| Compound | Space group | Theory | Main component V_zz of the EFG tensor at Cu [×10²¹ V/m²] | Electric field gradient asymmetry η at the copper nucleus | Absolute value of the nuclear quadrupole coupling constant of copper [MHz] | Position of the highest-frequency peak in the copper NQR spectrum [MHz] | Main component V_zz of the EFG tensor at Si [×10²¹ V/m²] | Electric field gradient asymmetry η at the silicon nucleus |
|---|---|---|---|---|---|---|---|---|
| yttrium copper silicide Y2CuSi | P2_1/m, monoclinic | r2SCAN meta-GGA | 8.55 | 0.08 | 45.5 | 22.8 | -0.25 | 0.67 |